SrRu2BGe2 (P4/mmm) / PBEsol+DMFT / long-time d-shell moment in the paramagnet (maximum over sites): 0.051 μ_B / highest instantaneous on-site magnetic moment of the d electrons: 1.434 μ_B / quasiparticle mass enhancement: 1.065
ordered Cd0.25Hg0.75Te (Pmm2) / PET-OMat-S (machine-learned potential) / atomic volume: 36.9 Å3/atom